First-principles data

| formula | symmetry | theory | remark | theoretical largest eigenvalue gap in the neighborhood of the Fermi level [eV] | theoretical energy separation between the highest filled and lowest empty states [eV] |
|---|---|---|---|---|---|
| MgSe2 | R-3m | TPSSh | doubtful | 0.668 | 0.668 |